formula; symmetry; theory; formation energy [eV per atom]
MgZrTeO6; P-31c; r2SCAN; -2.31
YMnNi4; Cmmm; r2SCAN; -0.32
MgHf2CoIr2Al2; P-4m2; r2SCAN; -0.76
PuScSn6; P4/mmm; r2SCAN; -0.32